r²SCAN run on Gd1 Ir1 Sn1 (P-62m, no. 189) finished: bulk modulus K = 126 GPa